DFT results

## SrHfSb2 [R-3m]
rVV10 results
mean density of states in a window of roughly ±0.2 eV centred on E_F: 0.223 states/eV per atom
mean magnitude of the group velocity on the Fermi surface: 5.738 10⁵ m/s

## AgCu7 [P-6m2, no. 187], (10-10)-plane biaxial strain: -0.75%
r2SCAN meta-GGA results
mean density of states in a window of roughly ±0.2 eV centred on E_F: 0.323 states/eV per atom
strain energy: 0.851 meV atom⁻¹
mean in-plane stress (negative in compression): -1.435 GPa

## CrCo7 [P-6m2]
DFT-LDA results
remark: doubtful
magnetic moment: 0.78 μB/atom

## Ba2O6PbU [Fm-3m, no. 225]
HSE06 hybrid DFT results
volume: 17.9 Å³ per atom

## AsAu2Ca2Sb [P3m1, no. 156], (0001)-plane biaxial strain: +3%
r2SCAN meta-GGA results
mean density of states in a window of roughly ±0.2 eV centred on E_F: 0.068 states/eV per atom
mean in-plane stress (negative in compression): 5.249 GPa

## indium(II) sulfide [Pnnm, no. 58], strained +1.5% in shear between [010] and [001]
r2SCAN meta-GGA results
hole conductivity effective mass (directional harmonic mean): 0.555 m₀
strain energy: 0.319 meV atom⁻¹
shear stress: 0.275 GPa

## Ba2La2S5 [Ima2]
PET-OMAD-S (machine-learned potential) results
volume: 32.0 Å³ per atom

## B4CCl6O [R3m, no. 160]
MN12-SX results
calculated E_g: 5.48 eV

## Cu5CoAl4 [P4/mmm]
PET-OMat-S (machine-learned potential) results
lowest zone-center optical phonon frequency (negative if imaginary): 75.50 cm^-1

## Al3Co4Ti [P4/mmm, no. 123], (110)-plane biaxial strain: -2.4%
DFT (PBEsol) results
mean density of states in a window of roughly ±0.2 eV centred on E_F: 0.629 states/eV per atom
strain energy: 17.32 meV atom⁻¹
mean in-plane stress (negative in compression): -9.984 GPa

## Al5Ga3N7P [P3m1, no. 156]
MS1 results
heat of formation: -0.95 eV/atom

## CGe2Ni2Y2 [C2/m, no. 12]
DFT (PBEsol) results
mean density of states in a window of roughly ±0.2 eV centred on E_F: 0.695 states/eV per atom